First-principles data

compound & symmetry & case & method & remark & result \\
\hline
bilayer of BiTeCl (Te-Bi-Cl from the bottom) on BiTeCl (Cl-Bi-Te from the bottom) in AcB AcB stacking & - & atomic planes listed from the bottom, A/B/C for anions and a/b/c for cations & HSE06-D3(BJ) on r2SCAN+rVV10 geometries & not checked against measurements; sensitive to the layer spacing, which this method didn't relax & energy relative to the AcB CbA stacking -30.22 meV per unit cell \\
reaction Ir(hfac)(CO)2(g) + 7 H2O(g) → Ir(s) + CF3CHO(g) + 5 CO2(g) + 11/2 H2(g) + 3 HF(g) & - & hfac: hexafluoroacetylacetonate & ωB97M-V with measured sublimation enthalpies & this method missed its lab check & enthalpy of reaction at 298 K 0.38 eV \\
reaction TiCpCl3* → Ti(cyclo[CCHCHCHCH])Cl3* + H* on Al-terminated γ-TiAl(110) precovered with 7.3 Cl per nm² & - & 1.37 nm² surface supercell & optB88-vdW//rev-vdW-DF2 & the same calculation in rev-vdW-DF2 missed its lab check on clean surfaces' barriers; the surface itself rearranges; counts from the reactant's rearranged layer; the top may be too high, as its layer is in a higher form than the reactant's; the search may have missed a lower arrangement of the layer; may include a further rebuilding of the surface; the layer is metastable & change in transition-state energy from the clean surface, with both energies relative to the gas 0.02 eV \\
wurtzite ZnO & P63mc & Cu on Zn's site next to S on O's site, charge +1, spin 1, about Cs symmetry, nucleus: Cu with 3 O at 1.88 to 1.90 Å and 1 S at 2.24 Å, part of the defect and with the most spin & PBEsol on HSE06 geometries & transition-metal guests' couplings missed their lab check; another electronic state than HSE06's; much of the isotropic part may be the PAW potential's error; the orbital term is left out, and may be large & Fermi contact contribution to the ⁶³Cu hyperfine coupling -103 MHz \\
5-atom Bi cluster on the bare TaC(100) surface & - & unreacted on the surface & RPBE & the same calculation in r2SCAN+rVV10 missed its lab check & relative energy of the upright or heaped isomer with respect to the flat-lying isomer -0.23 eV \\
the reaction Al(N(CH3)2)3* → Al(N(CH3)2)2* + N(CH3)2* on Al-terminated θ-CuAl2(001) precovered with 2.2 hfac per nm² & - & 1.83 nm² cell, hfac: hexafluoroacetylacetonate & RPBE//rev-vdW-DF2 & the layer has a lower arrangement that the search missed; the surface itself rearranges; the layer rearranges into a higher form than its reference, and a lower one may exist; the search may have missed a lower arrangement of the layer; it binds differently on the clean surface & change in transition-state energy from the clean surface, with both energies relative to the gas 3.89 eV \\
aqueous [Rh(NH3)(OH)(H2O)4]²⁺ & - & octahedral, singlet & ωB97M-V/SMD//B3LYP-D4 with 12 explicit outer waters & - & total outer-water charge (IAO) 0.51 e \\
sinoite (Si$_{2}$N$_{2}$O) & - & ($\mathrm{C_{N}}$–$\mathrm{N_{O}}$) defect complex, charge -1, spin 1/2, about C1 symmetry, nucleus: Si with 1 O at 1.63 Å, 2 N at 1.73 Å and 1 C at 1.79 Å, 1.79 Å from the atom with the most spin & DD-PBE0 on HSE06 geometries & - & N↑ − N↓ in the atom's Voronoi cell 0.020 electrons \\
near-interfacial V_Si center in an Al$_{2}$O$_{3}$-on-Si(001) stack & - & 1.8 Å into the Si from interface 2, the lower (001) face of Si against Al2O3, at a site bonded to 4 Si, Fermi level at the VBM of Si, against Si & HISS & one site in one model; includes a wider rearrangement of the stack; not converged with the cell's size; not checked against measurements & formation energy (q = +2) 1.94 eV \\
β-Si3N4(0001) with 6.0 OH and 6.0 NH per nm² & - & C atom (in C3H9Si; bonded to 3 H and Si; one of 3 alike) of the adsorbed product of the step O-H* + SiMe3(NMe2) → O-SiMe3* + HNMe2, coverage 0.67 per nm² & PBEsol ΔSCF on r2SCAN+rVV10 geometries & not checked against measurements; the surface is metastable, as it has a lower form; the product may have lower forms & E$_{B}$(C 1s) − E$_{B}$(C 1s of C bonded to 3 H and one Si in SiMe3(NMe2) gas) -0.07 eV \\
polar o-Hf$_{0.5}$Zr$_{0.5}$O$_{2}$ with 3.12% of the cations replaced by Sr and 1.56% of the O sites left vacant as compensation & - & (111) film, equibiaxial strain +1%, one SQS realization (Zr$_{16}$Hf$_{15}$SrO$_{63}$), lowest unconstrained path found for polarization switching in 32 f.u. & r2SCAN+rVV10 & not checked against measurements & energy barrier for polarization reversal 35.8 meV per formula unit \\
wurtzite GaN & P6$_{3}$mc, #186 & point defect $\mathrm{Ir_{Ga}}$, minimum-energy configuration at every charge state & HSE06 & a doubtful electronic state; it may have changed its form; not checked against measurements & defect level E(+2/+1) − E$_{v}$, (001) biaxial strain of -2% 1.255 eV \\
hafnium oxide (HfO$_{2}$) & Pca2$_{1}$, #29 & ($\mathrm{Sc_{Hf}}$–$\mathrm{Zr_{Hf}}$) defect complex, charge 0, spin 1/2, about C1 symmetry, nucleus: O with 1 Sc at 2.16 Å and 2 Hf at 2.24 to 2.25 Å, with the most spin & DD-PBE0 on HSE06 geometries & the electron may be partly the host's own & ¹⁷O isotropic hyperfine coupling constant -43.9 MHz; ¹⁷O anisotropic hfi parameter (A∥ − a)/2 -120 MHz; e²qQ/h for ¹⁷O -13.7 MHz; N↑ − N↓ in the atom's Voronoi cell 0.801 electrons \\
rearranged amorphous SiO$_{2}$ with free OH, then modified by adding 5.5 HF per nm² & - & recoil ejection of HF from the surface, centre-of-mass kick of HF away from the surface along its normal, not covalently bonded, F lying 2.78 Å below the highest atom, 1.45 nm² cell, 0 K & PBEsol on r2SCAN geometries & not checked against measurements; a learned potential made the glass & unrelaxed binding energy of HF (cost of removal as a neutral unit, all atoms fixed) 0.69 eV \\
Cl-Si(100) surface (2×1, 1 Cl on each dimer atom) & - & etch step (*Si)2(*SiCl)SiCl + HCl(g) → (*Si)2SiCl2 + *SiHCl (HCl breaking the Si-Si dimer bond; doped with As; As in place of a subsurface Si, two bonds from the site), 1.18 nm² supercell & r2SCAN+rVV10 & a state is metallic, and so sensitive to the k-mesh & change in outward dipole moment per cell from the initial surface to the transition state -0.16 e Å; Hirshfeld charge at the saddle point on the Cl atom taking part in the reaction -0.20 e; Hirshfeld charge at the saddle point on the H atom taking part in the reaction -0.04 e \\
clean m-ZrO$_{2}$(-111) & - & surface Zr atom (bonded to 6 O, and to F of the adsorbate; 0.8 Å below the adsorbate-free surface's top heavy atom) beside intact adsorbed HF, adsorbed at a surface density of 0.75 × 10¹⁴ per cm² & PBEsol ΔSCF on r2SCAN+rVV10 geometries & its lab check passed, but had no case like this; its calibration, in a metal, may not carry over; at best metastable, as a reacted form is lower; less sure for a transition metal in a compound & binding energy E$_{b}$ of the zirconium 3d5/2 level with respect to the vacuum level of the surface without adsorbates (calibrated to one measured line) 186.50 eV \\
4H-SiC & - & ($\mathrm{Ti_{Si}}$–$\mathrm{C_{i}}$) defect complex, 4H polytype, charge +1, spin 1/2, on the quasi-cubic site of Si, about Cs symmetry, nucleus: C with 4 Si at 1.87 to 1.89 Å, 3.05 Å from the atom with the most spin, mean of 2 alike & PBEsol on HSE06 geometries & this charge is never the stable one & carbon-13 contact hyperfine coupling 9.63 MHz; dipolar ¹³C hyperfine coupling constant T (A∥ = a$_{iso}$ + 2T) 1.82 MHz; N↑ − N↓ in the atom's Voronoi cell 0.017 electrons \\
polar orthorhombic (Pca21) ZrO2 with La on 6.25% of the cation sites and Cl on 3.12% of the anion sites & - & stress-free, one quasi-random Zr30La2O62Cl2 cell, uniform polarization reversal with oxygen crossing the cation planes, through Pbcm & r2SCAN+rVV10 & - & anion switching displacement relative to the cations (mean) 0.674 Å; path-averaged Z* per anion -2.01 e \\
substitutional Pb at the Σ9 (221)[1-10] symmetric tilt grain boundary of fcc Cu & - & uniaxial tensile strain along the GB normal at 0 K with fixed transverse dimensions, one lead atom per 0.39 nm² of GB, bicrystal of 80 sites, 5.1 Å wide at its narrowest, 12 Å between GBs & r2SCAN & not checked against measurements & last normal stress before it first gives way 1.1 GPa \\
SiO$_{2}$-on-Si(001) system compressed by 1.5% along both in-plane axes & - & Si atom (bonded to 3 Si at 2.34 to 2.37 Å; 2.2 Å from the defect's centre; 3.3 Å into the Si from the interface) at a Si vacancy (charge 0; 2.1 Å into the Si from the interface) in a stack & HSE06 ΔSCF & atoms' shifts narrowly missed their lab check; one small model of the interface; the frozen core made Si's shifts 12% too large in test molecules & binding-energy shift of the Si 2p photoemission line from its mean position in the defect-free Si interior -0.82 eV \\
Ru(0001)/a-SiO$_{2}$/Ru(0001) MIM structure with 1.1 added oxygen atoms per nm² & - & Ru atom (bonded to 1 Si at 2.50 Å and 11 Ru at 2.61 to 2.76 Å; bonded to the added Si; 2.1 Å into the electrode from the electrode's outer plane) at Si on Ru's site (in the electrode's outer plane) in a stack & LAK ΔSCF on r2SCAN geometries & atoms' shifts narrowly missed their lab check; one small model of the interface & E$_{B}$(Ru 3d, with defect) − E$_{B}$(Ru 3d, same atom without defect) -0.22 eV \\
glassy InGaZnO$_{4}$ & - & O atom (bonded to 2 In and 1 Ga; 3.81 Å from the defect) at an O vacancy with one H 2.2 Å away (charge -1; as H on metal; the missing O was bonded to 1 Ga and 2 Zn; the metals nearest to the vacant site are Zn at 1.6 Å, Ga at 1.7 Å, Zn at 1.7 Å, Zn at 2.7 Å and Zn at 3.3 Å) & r2SCAN & such values missed their lab check; a learned potential made the glass; it may ionize in a larger cell; metals trap two of the electrons, and in HSE06 such forms are almost never as stable as charge +1 & C_Q(¹⁷O) 4.83 MHz; quadrupole asymmetry parameter η 0.50 \\
La$_{2}$O$_{3}$(0001) (hexagonal, hydroxylated, 10.0 OH/nm²) & - & surface O atom (bonded to 2 La, and to Hf of the adsorbate; 0.2 Å below the adsorbate-free surface's top heavy atom) beside the adsorbed product of the step O-H* + Hf(NEtMe)4 → O-Hf(NEtMe)3* + HNEtMe, adsorbed at a surface density of 0.83 × 10¹⁴ per cm² & PBEsol ΔSCF on r2SCAN+rVV10 geometries & its lab check passed, but had no case like this; one of several forms of this termination; the surface is metastable, as it has a lower form; the product may have lower forms; a little less sure, as it converged slowly & binding energy E$_{b}$ of the oxygen 1s level with respect to the vacuum level of the surface without adsorbates (calibrated to one measured line) 532.87 eV \\
an α-In2Se3-type monolayer of Al2SSe2 (S-Al-Se-Al-Se from the bottom) & - & the polar form is the one with its fourfold metal below, in a form that is polar, but stacked as AbBaC, on its own relaxed lattice & LDA & not checked against measurements & relative energy with respect to the polar structure -3.76 meV per 5-atom cell \\